* InGaZnO4 with an amorphous structure, O atom (of those within 4 Å) whose 1s level changes most at an O vacancy (charge 0): r2SCAN with a full core hole (remark: such values missed their lab check; a learned potential made the glass; some sites may ionize in a larger cell; some sites include a lasting rearrangement of the glass) average shift in the center of gravity of the O K-edge absorption spectrum relative to the same atom without the defect (64 sites) -0.06 eV, O K-edge absorption centroid shift relative to the same atom without the defect, minimum over 64 sites -0.52 eV, highest value over 64 sites of the oxygen K-edge X-ray absorption centroid shift, referenced to the same atom without the defect 0.61 eV, O K-edge XAS centroid shift std. dev. (1σ, 64 sites) 0.22 eV, ⟨ΔE_centroid⟩ (O K-edge XAS, same atom with defect minus without, mean over the 3 sites bonded to 2 Ga and 1 Zn) -0.18 eV, ⟨ΔE_centroid⟩ (O K-edge XAS, same atom with defect minus without, mean over the 6 sites bonded to 1 Ga and 2 Zn) 0.13 eV